compound, symmetry, functional, remark, highest phonon wavenumber at q = 0 (without LO–TO splitting) [cm-1]
Re₃P, I-42m, MACE-MPA-0 (machine-learned potential), without LO-TO splitting, 453